First-principles data

r²SCAN run on tetragonal KNiPS4 (P42/mnm, #136), biaxially strained by +1% in the (001) plane finished: energy relative to the unstrained cell = 0.983 meV/atom, mean in-plane stress, positive in tension = 0.638 GPa
MACE-MPA-0 (machine-learned potential) run on L12 Ni3Fe (Pm-3m, #221), +2% biaxial strain in (001), no Poisson relaxation finished: energy relative to the unstrained cell = 12.11 meV/atom, mean in-plane stress, positive in tension = 8.226 GPa
MACE-MPA-0 (machine-learned potential) run on tetragonal strontium ruthenium titanium oxide Sr2RuTiO6 (P4/mmm, #123), biaxially strained by -0.8% in the (001) plane finished: energy relative to the unstrained cell = 1.417 meV/atom, mean in-plane stress, positive in tension = -2.332 GPa
MACE-MPA-0 (machine-learned potential) run on orthorhombic intermetallic MnCoPdNi (Pmm2, #25), biaxially strained by -3% in the (001) plane finished: energy relative to the unstrained cell = 23.48 meV/atom, mean in-plane stress, positive in tension = -9.602 GPa
GGA-PBEsol run on rhombohedral yttrium scandium nitride YSc4N5 (R-3m, #166), biaxially strained by -3% in the (0001) plane finished: energy relative to the unstrained cell = 32.69 meV/atom, mean in-plane stress, positive in tension = -15.24 GPa
PET-OMat-S (machine-learned potential) run on orthorhombic intermetallic FePtNi6 (Cmcm, #63), +1.5% biaxial strain in (010), no Poisson relaxation finished: energy relative to the unstrained cell = 7.156 meV/atom, mean in-plane stress, positive in tension = 6.389 GPa
SevenNet-l3i5 (machine-learned potential) run on tetragonal gadolinium ruthenium nickel silicide GdRuNiSi2 (I-4m2, #119), +1.5% uniaxial deformation along [001] finished: energy relative to the unstrained cell = 1.361 meV/atom, uniaxial stress, positive in tension = 1.791 GPa
GGA-PBEsol run on orthorhombic AgCuS (silver copper sulfide) (Cmcm, #63), biaxially strained by -1.5% in the (001) plane (remark: doubtful: it relaxed to a cell whose proportions differ from the given one's by over 8%) finished: energy relative to the unstrained cell = 3.988 meV/atom, mean in-plane stress, positive in tension = -2.614 GPa
MEAM (force field) run on tetragonal intermetallic MnFeCo6 (P4/mmm, #123), -1.6% uniaxial deformation along [110] finished: energy relative to the unstrained cell = 2.123 meV/atom, uniaxial stress, positive in tension = -3.872 GPa
r²SCAN run on orthorhombic AgCuSe (copper silver selenide) (Cmcm, #63), [001], [100] shear strain component = +5.4% finished: energy relative to the unstrained cell = 1.877 meV/atom, shear stress = 0.560 GPa
SevenNet-l3i5 (machine-learned potential) run on monoclinic In2GeSiO7 (Cm, #8), +2.4% biaxial strain in (010), no Poisson relaxation finished: energy relative to the unstrained cell = 13.70 meV/atom, mean in-plane stress, positive in tension = 6.793 GPa
PET-OMAD-S+D3(BJ) (machine-learned potential) run on trigonal calcium magnesium antimonide CaMg2Sb2 (P-3m1, #164), biaxially strained by +1.5% in the (0001) plane finished: energy relative to the unstrained cell = 3.659 meV/atom, mean in-plane stress, positive in tension = 1.441 GPa
GGA-PBEsol run on orthorhombic GeSi2O6 (C222, #21), +1% uniaxial deformation along [001] finished: energy relative to the unstrained cell = 0.342 meV/atom, uniaxial stress, positive in tension = 0.783 GPa
MACE-MPA-0 (machine-learned potential) run on NbMoN2 (P63/mmc), +1.6% uniaxial strain along [0001] finished: energy relative to the unstrained cell = 6.311 meV/atom, uniaxial stress, positive in tension = 12.26 GPa
SevenNet-l3i5 (machine-learned potential) run on PbGe4 (I-4m2), +1.2% biaxial strain in the (001) plane finished: energy relative to the unstrained cell = 1.525 meV/atom, mean in-plane stress, positive in tension = 0.737 GPa
rigid-ion Morse (force field) run on trigonal ordered Mg0.5Zn0.5O (P3m1, #156), +1.5% biaxial strain in (11-20), no Poisson relaxation finished: energy relative to the unstrained cell = 4.511 meV/atom, mean in-plane stress, positive in tension = 3.929 GPa
PET-OMAD-S (machine-learned potential) run on SrPbTi2O6 (Fm-3m), -0.75% uniaxial strain along [111] finished: energy relative to the unstrained cell = 0.526 meV/atom, uniaxial stress, positive in tension = -1.929 GPa
GGA-PBEsol run on Ge2Sb2S5 (Cm), +1% biaxial strain in the (001) plane finished: energy relative to the unstrained cell = 1.387 meV/atom, mean in-plane stress, positive in tension = 1.135 GPa
SevenNet-l3i5 (machine-learned potential) run on orthorhombic strontium mercury silicide SrHg2Si2 (Imm2, #44), biaxially strained by -2.4% in the (001) plane finished: energy relative to the unstrained cell = 6.058 meV/atom, mean in-plane stress, positive in tension = -1.787 GPa
GGA-PBEsol run on YIn2Cu3O6 (C2/m), +2.4% uniaxial strain along [001], other dimensions held finished: energy relative to the unstrained cell = 6.547 meV/atom, uniaxial stress, positive in tension = 6.418 GPa
rigid-ion Morse (force field) run on rhombohedral cobalt chromium iron oxide Co2CrFe3O8 (R-3m, #166), biaxially strained by +1.5% in the (0001) plane finished: energy relative to the unstrained cell = 4.620 meV/atom, mean in-plane stress, positive in tension = 4.676 GPa
r²SCAN run on trigonal ordered Ga0.25Al0.75N (P3m1, #156), +1.6% strain along [0001], no Poisson relaxation finished: energy relative to the unstrained cell = 3.284 meV/atom, uniaxial stress, positive in tension = 6.292 GPa
GGA-PBE run on tetragonal cobalt hafnium germanide Co4Hf4Ge7 (I4/mmm, #139), biaxially strained by -0.5% in the (001) plane finished: energy relative to the unstrained cell = 0.872 meV/atom, mean in-plane stress, positive in tension = -1.852 GPa
GGA-PBEsol run on tetragonal potassium lanthanum hafnium oxide KLaHf2O6 (I-42m, #121), +3% uniaxial deformation along [001] finished: energy relative to the unstrained cell = 9.921 meV/atom, uniaxial stress, positive in tension = 7.519 GPa
PET-OMAD-S (machine-learned potential) run on rhombohedral barium lanthanum tantalum oxide Ba2LaTaO6 (R-3, #148), -1.5% uniaxial deformation along [0001] finished: energy relative to the unstrained cell = 1.394 meV/atom, uniaxial stress, positive in tension = -1.951 GPa
PW91 run on Pb5CdTe6 (C2/m), +4.5% uniaxial strain along [010] finished: energy relative to the unstrained cell = 8.941 meV/atom, uniaxial stress, positive in tension = 1.856 GPa
CHGNet 0.3.0 (machine-learned potential) run on In2Te5 (I4/m), +0.75% uniaxial strain along [001] finished: energy relative to the unstrained cell = 0.054 meV/atom, uniaxial stress, positive in tension = 0.064 GPa
GGA-PBE run on tetragonal ordered GaP0.5As0.5 (P-4m2, #115), [110], [001] shear strain component = +0.75% finished: energy relative to the unstrained cell = 0.226 meV/atom, shear stress = 0.429 GPa
GGA-PBE run on wurtzite boron phosphide, +3% strain along [11-20], no Poisson relaxation finished: energy relative to the unstrained cell = 12.37 meV/atom, uniaxial stress, positive in tension = 11.06 GPa
r2SCAN+D3(BJ) run on InGaPSb (P3m1), +1% biaxial strain in the (0001) plane finished: energy relative to the unstrained cell = 2.284 meV/atom, mean in-plane stress, positive in tension = 1.405 GPa
GGA-PBE run on cubic Mg3P2 (magnesium phosphide) (Pn-3m, #224), biaxially strained by -0.75% in the (111) plane finished: energy relative to the unstrained cell = 0.974 meV/atom, mean in-plane stress, positive in tension = -0.961 GPa
GFN1-xTB (tight binding) run on Ge9SnSi2 (Cm), +1.5% uniaxial strain along [010] finished: energy relative to the unstrained cell = 1.508 meV/atom, uniaxial stress, positive in tension = 1.290 GPa